Computed values

When As on Ga's site next to Si on Ga's site in zinc-blende GaAs (F-43m) (charge +1, Cs symmetry) is calculated with DFT (r2SCAN) (remark: the cell may be too small), the average Si–As bond length (4 bonds of the defect Si, 64-site supercell, single k-point) is 2.371 angstrom and the net μ_spin is 0 Bohr magnetons.

We ran HSE06 at r2SCAN's lattice on Vac_In–Si_In in CuAu-I ordered In₀.₅Ga₀.₅As (In/Ga ordered on alternating (001) planes (real alloy mostly random), charge state -2, Cs symmetry) and found that its average Si–As bond length (4 bonds of the defect Si, 64-site supercell, single k-point) is 2.423 angstrom.